{"formula": "unsupported (101) nanosheet comprising 8 cationic layers of orthorhombic Pca21-HfO2", "case": "[001] polar axis, 1×2 in-plane cell, 3 F⁻ per 73 Å² cell added to the positive side, each paired with one F replacing O on the negative side", "xc": "r2SCAN+rVV10", "remark": "not checked against measurements", "interlayer relaxation between cation layers 7 and 8 relative to the bulk (numbered from the positive polar surface) [%]": -4.8}
{"formula": "unsupported (101) nanosheet comprising 8 cationic layers of orthorhombic Pca21-ZrO2", "case": "polar axis along c, 2 H2O adsorbed on each surface and 1 H⁺ transferred from the positive to the negative surface per 37 Å² cell", "xc": "r2SCAN+rVV10", "remark": "not checked against measurements", "interlayer relaxation between cation layers 7 and 8 relative to the bulk (numbered from the positive polar surface) [%]": -2.4}
{"formula": "a free-standing (011) film of 8 cation layers cut from monoclinic (P21/c) Hf0.5Zr0.5O2", "case": "Hf and Zr in alternate planes, with 3 H2O taken up on each face per 38 Å² cell", "xc": "r2SCAN+rVV10", "remark": "not checked against measurements; sensitive to the arrangement of H", "deviation of the cation interplanar spacing d_7,8 from its bulk value (planes indexed from the higher-vacuum-level surface) [%]": 4.2}